Calculated properties

When Cu2Ga2SiGeSe8 [C2] is calculated with r2SCAN, the Ga-site bond length averaged over the 4 nearest neighbours is 2.430 Å.